Simulation summary

the (2 2 1) Hf3Al surface (space group #221) was studied in DFT (r2SCAN), where its surface energy σ equals 2.1 J m⁻².
La4Cu3Ge2O6 (space group P-3m1) was studied in DFT (r2SCAN), where its mass density equals 6.86 g/cm³, its signed distance to the hull of all other phases (positive above) equals 167 meV per atom, its cohesive energy equals 5.77 eV atom⁻¹ and its D(E_F) equals 0.13 per eV per atom.
defect chalcopyrite CdAl2Te4 (space group I-4) was studied in hybrid DFT (HSE06), where its calculated smallest valence-to-conduction band separation at the same k-point equals 2.58 eV.
Within r2SCANh, Bi12In19IrO48 (space group #148) (NM calculation) is found to have a formation energy from the elements of -1.5 eV atom⁻¹.
Within DFT (r2SCAN), Lu3Al3V2O12 (space group #230) is found to have a formation energy from the elements of -3.4 eV atom⁻¹.
When LaCuSe2 (P21/c) is measured, the density is 6.65 g/cm³ (monoclinic, X-ray). Within DFT (r2SCAN), LaCuSe2 (space group #14) is found to have a mass density of 6.40 g/cm³, a signed distance to the hull of all other phases (positive above) of -17 meV per atom and a cohesive energy of 4.76 eV atom⁻¹.
Within r2SCAN+rVV10, Ag2TiS3 (space group #64) is found to have a V/N of 19 Å3/atom.
Ra2ZnTeO6 (space group #186) was studied in DFT (r2SCAN), where its formation energy from the elements equals -2.1 eV atom⁻¹.
Within DFT (r2SCAN), chalcopyrite CuBSe2 is found to have a calculated smallest valence-to-conduction band separation at the same k-point of 1.71 eV.
The (21-30) surface of ZnBe3Te4 (space group P3m1) was studied in r2SCAN+rVV10, where its surface energy σ equals 0.5 J m⁻².
Sr5Te2S3 (space group R-3m) was studied in hybrid DFT (HSE06), where its calculated smallest valence-to-conduction band separation at the same k-point equals 2.91 eV and its calculated energy gap including spin-orbit interaction equals 1.92 eV.
Measurements on Sn2Ta2O7 (sukulaite, Fd-3m) find a density of 8.33 g/cm³ (synthetic). Within r2SCAN+rVV10, Sn2Ta2O7 (space group #15) is found to have a mass density of 7.86 g/cm³, a signed distance to the hull of all other phases (positive above) of 11 meV per atom and a cohesive energy of 6.50 eV atom⁻¹.
Zr6AuSn2 (space group P-62m) was studied in DFT (PBEsol), where its formation energy from the elements equals -0.5 eV atom⁻¹.
Within r2SCANh, Sr15SnW8O40 (space group #1) is found to have a V/N of 14 Å3/atom.
Within r2SCAN+rVV10, Na2CuAs (space group #63) is found to have a V/N of 20 Å3/atom.
Within DFT (r2SCAN), Y3GaO6 (space group #36) is found to have a shear modulus of elasticity of 68 GPa and an elastic modulus of 178 GPa.
Within r2SCAN+rVV10, the (11-20) surface of InPaO3 (space group R3m) is found to have an ionization potential of 4.9 eV.
Fe3CoCu2 (space group Pmma) was studied in DFT (r2SCAN), where its mass density equals 8.46 g/cm³, its signed distance to the hull of all other phases (positive above) equals 64 meV per atom, its cohesive energy equals 4.44 eV atom⁻¹ and its D(E_F) equals 0.44 per eV per atom.
In the lab, Sr2Sb2O7 (Imma) shows a band gap of 4.0 eV (weberite). strontium pyroantimonate (Sr2Sb2O7) (space group #74) was studied in hybrid DFT (HSE06), where its calculated smallest valence-to-conduction band separation at the same k-point equals 3.67 eV and its calculated energy gap including spin-orbit interaction equals 3.34 eV.
Within DFT (PBEsol), LuFeC2 (space group #38) is found to have a V/N of 11 Å3/atom.
Within DFT (r2SCAN), the (1 1 -1) TmZrGa4 surface (space group #12) is found to have an E_vac − E_F of 4.5 eV.
Within evGW0, Ga2HfSe4 (space group #160) is found to have a calculated band gap of 1.6 eV.
Within DFT (r2SCAN), the (0001) Mg4Pd5Sb4 surface (space group #160) (remark: on the Mg side of (0001), nearest to Pd) is found to have a r2SCAN activation energy for H2 dissociation from the gas phase of 0.27 eV, a r2SCAN energy of H2 fragments coadsorbed on neighboring sites of -0.02 eV and a TS energy for H2 bond scission calculated with the r2SCAN meta-GGA of 0.27 eV.
W9S17 (space group #12) was studied in hybrid DFT (HSE06), where its calculated band gap equals 1.2 eV.
Within DFT (r2SCAN), the (001) surface of CaThB4C4 (space group P4/mnc) (remark: on (001), next to Th) is found to have a r²SCAN barrier height ΔE‡ for dissociating adsorbed CH4 of 0.18 eV and a TS energy for CH4 bond scission calculated with the r2SCAN meta-GGA of -0.08 eV.
Within DFT (r2SCAN), Ir5Sn7 (space group #107) is found to have a calculated band gap of 0.0 eV.
Within r2SCAN+rVV10, the (1 0 1) Fe2Ti2TeSe surface (space group #115) (NM calculation) (remark: may be polar) is found to have a surface energy σ of 1.8 J m⁻².
Zr6SiSb2 (space group P-62m) was studied in DFT (r2SCAN), where its mass density equals 6.95 g/cm³, its signed distance to the hull of all other phases (positive above) equals -39 meV per atom, its cohesive energy equals 5.69 eV atom⁻¹ and its D(E_F) equals 0.31 per eV per atom.
Within DFT (r2SCAN), Ni6Ru2Al7Si2 (space group #164) is found to have a V/N of 12 Å3/atom.
Within DFT (r2SCAN), neutral V_Co in Mn5Co6Si (space group #71) is found to have a vacancy-induced change in total magnetic moment of 2.57 μB.
La4Si4O5N6 (space group P213) was studied in DFT (r2SCAN), where its V/N equals 15 Å3/atom.
Ni7Ga16CrS32 (space group C2/m) was studied in r2SCAN+rVV10, where its formation energy from the elements equals -0.8 eV atom⁻¹.